Calculated properties

Q: What does harmonic transition-state theory on r²SCAN+rVV10//rev-vdW-DF2 give for F atom transfer from adsorbed AlCl₂F to the Al-terminated Al₃Ta(110) surface, leaving AlCl₂* (remark: the same calculation in rev-vdW-DF2 missed its lab check on barriers)?
A: The base-10 logarithm of the forward reaction rate constant in s⁻¹ at 200 °C is 4.8, the base-10 logarithm of the forward reaction rate constant in s⁻¹ at 300 °C is 6.4, the base-10 logarithm of the forward reaction rate constant in s⁻¹ at 400 °C is 7.4, the base-10 logarithm of the per-site reverse rate constant in s⁻¹ at 300 °C and unit coverages is 13.0 and the log10 of the fraction of gas-phase collisions with the surface that lead to reaction at 300 °C is 0.0.